Computed values

According to PBEsol, rhombohedral WCo3Si4 (R3, no. 146) has a formation energy of -0.45 eV/atom. At the HSE06 level, Y2PdAg (P4/mmm) (-2% biaxial strain in the (110) plane) shows a lowest optical phonon at the zone centre (negative if imaginary) of 78.47 cm⁻¹. According to r2SCAN, TaIr3 (P63/mmc) has a lowest optical phonon at the zone centre (negative if imaginary) of 109.7 cm⁻¹. At the LDA+U level, cubic AlNbO4 (aluminum orthoniobate) (F-43m, no. 216) (remark: doubtful) shows a mean electron effective mass of 2.16 m_e.